DFT results

crystal	symmetry	theory	formation energy [eV/atom]
Ni3Cu4Zn	P4mm	DFT-r2SCAN	-0.03
Hf5ZrN6	C2/m	DFT-r2SCAN	-1.93
SnMoO4	I4_1md	HSEsol	-1.82
Sr3WO6	P21/c	r²SCANh	-2.97
Sc2(CN2)3	R-3c	DFT-HSE06	-0.78
Mg3Ru2O9	P-1	DFT-r2SCAN	-1.70
Sr5Ag2O8	Immm	DFT-r2SCAN	-2.09
SbAs3Se6	P2_1/m	r²SCAN+rVV10	-0.15